formula & symmetry & case & functional & result \\
\hline
monoclinic Na$_2$Li$_2$NpO$_5$ & Cm, #8 & - & MS1 & calculated electronic gap between occupied and empty levels 1.521 eV \\
rhombohedral Cd$_2$AlBiO$_6$ & R3, #146 & Vac$_{\mathrm{Bi}}^{0}$ defect, 40-atom cell & HLE16 & calculated electronic gap between occupied and empty levels 0.219 eV \\
Ge13SiC2 & P1 & - & r²SCAN+rVV10 & calculated electronic gap between occupied and empty levels 0.000 eV \\
triclinic In$_5$Ga$_3$Sb$_8$ & P1, #1 & Sn$_{\mathrm{Ga}}$ defect (site 3 of 3), 1 in 6 & HSE06 hybrid DFT & calculated electronic gap between occupied and empty levels 0.000 eV \\
rhombohedral ScInN$_2$ & R3m, #160 & C$_{\mathrm{N}}$ defect (site 2 of 8), 1 in 24 & HSE06 hybrid DFT & calculated electronic gap between occupied and empty levels 0.000 eV \\
Cd2HgZn3Se6 & P3m1 & neutral Zn interstitial, 36-atom cell & DFT (PBEsol) & calculated electronic gap between occupied and empty levels 0.000 eV \\
CaWO4 & C2/c & neutral O vacancy, 24-atom cell & GW (G0W0@r²SCAN) & calculated electronic gap between occupied and empty levels 3.485 eV \\
rhombohedral GaAl$_6$N$_3$P$_4$ & R3m, #160 & P$_{\mathrm{N}}^{0}$ defect (next to 3 Al and 1 Ga), 42-atom cell & DFT (PBEsol) & calculated electronic gap between occupied and empty levels 0.000 eV \\
trigonal WSnS$_4$ & P$\bar{3}$m1, #164 & Vac$_{\mathrm{Sn}}^{0}$ defect, 48-atom cell & DFT (PBEsol) & calculated electronic gap between occupied and empty levels 0.000 eV \\
monoclinic Mg$_2$AgInS$_4$ & Cm, #8 & Vac$_{\mathrm{Mg}}^{0}$ defect (site 2 of 2), 32-atom cell & DD-r²SCANH & calculated electronic gap between occupied and empty levels 0.000 eV \\
In7As3Sb4 & R3m & Sn substituting for Sb (site 4 of 4), 8.33% Sn & BEEF-vdW & calculated electronic gap between occupied and empty levels 0.000 eV \\
tetragonal Cs$_2$Ag$_2$TiS$_4$ & P4$_2$/mcm, #132 & Sb$_{\mathrm{Ti}}$ defect, 1 in 4 & DD-PBE0 & calculated electronic gap between occupied and empty levels 1.292 eV; net μ$_{spin}$ per cell 1 μ_B; highest spin moment of any atom 0.161 μ_B \\
monoclinic Sb$_4$Te$_3$ & C2/m, #12 & P$_{\mathrm{Te}}$ defect (site 2 of 3), 1 in 18 & r2SCAN meta-GGA & calculated electronic gap between occupied and empty levels 0.000 eV \\
triclinic CsGeBrI$_2$ & P1, #1 & I$_{\mathrm{Ge}}^{0}$ defect, 30-atom cell & N12 & calculated electronic gap between occupied and empty levels 0.000 eV \\
monoclinic InGa$_4$AlSb$_6$ & Cm, #8 & - & BLYP & calculated electronic gap between occupied and empty levels 0.024 eV \\
trigonal In$_4$GaAlN$_6$ & P3, #143 & N$_{\mathrm{i}}^{0}$ defect, 36-atom cell & DD-PBE0 & calculated electronic gap between occupied and empty levels 0.564 eV; net μ$_{spin}$ per cell 1 μ_B; highest spin moment of any atom 0.267 μ_B \\